crystal & space group & case & method & remark & result \\
\hline
Pt3Si & C2/m & - & r²SCAN+SOC & - & density of states within about 0.2 eV of the Fermi level 0.177 states/eV per atom \\
Ag & Fm-3m & - & WC & - & density of states within about 0.2 eV of the Fermi level 0.269 states/eV per atom; mean Fermi velocity 14.02 10⁵ m/s \\
RuAl8 & I4/mmm & (101) face, 14.2 Å film & HSE06 & - & density of states within about 0.2 eV of the Fermi level 0.336 states/eV per atom \\
Y2Pt6Al & - & (001)-oriented film, about 12 Å thick (on the ordered crystal's own axes) & r²SCAN & - & density of states within about 0.2 eV of the Fermi level 0.435 states/eV per atom \\
HfNbAg & P4/nmm & - & r²SCAN+D3(BJ)-ATM+SOC & - & density of states within about 0.2 eV of the Fermi level 0.759 states/eV per atom \\
LaMn6Sn4Ge2 & P6/mmm & (10-11) surface, 8.1 Å film & LDA & - & density of states within about 0.2 eV of the Fermi level 0.717 states/eV per atom; spin polarisation near the Fermi level -7.37 %; largest spin moment on one atom 3.516 μB \\
Ir4RhAl5 & P4/mmm & (110) surface, 4.2 Å film & LDA & - & density of states within about 0.2 eV of the Fermi level 0.691 states/eV per atom \\
FeRhPdZn & F-43m & (110) surface, 6.3 Å film & r²SCAN & - & density of states within about 0.2 eV of the Fermi level 0.512 states/eV per atom; spin polarisation near the Fermi level -47.36 %; largest spin moment on one atom 3.502 μB \\
SrCa2Pd2 & P4/mbm & (100) face, 3.9 Å film & r²SCAN & doubtful & density of states within about 0.2 eV of the Fermi level 0.373 states/eV per atom \\
Sc2CuSe & Cmcm & (010) surface, 10.5 Å film & PBEsol & - & density of states within about 0.2 eV of the Fermi level 0.830 states/eV per atom \\
TiNb2 & Cmcm & (001) face, 7.1 Å film & r²SCAN & - & density of states within about 0.2 eV of the Fermi level 1.250 states/eV per atom \\
AuGa & Pnma & (110) surface, 9.3 Å film & HSE06 & doubtful & density of states within about 0.2 eV of the Fermi level 0.216 states/eV per atom \\
CaLaNiCu & Amm2 & (010) face, 7.9 Å film & r²SCAN & - & density of states within about 0.2 eV of the Fermi level 0.866 states/eV per atom \\
TiNi2Al5 & I4/mmm & - & SG4 & - & density of states within about 0.2 eV of the Fermi level 0.315 states/eV per atom \\
YPt4Ge & - & (001) film, about 14 Å thick (on the ordered crystal's own axes), with Lu for the outermost Y & PBEsol & - & density of states within about 0.2 eV of the Fermi level 0.407 states/eV per atom \\
TaW2Mo & P4mm & (110) surface, 6.7 Å film & HSE12s & - & density of states within about 0.2 eV of the Fermi level 0.790 states/eV per atom \\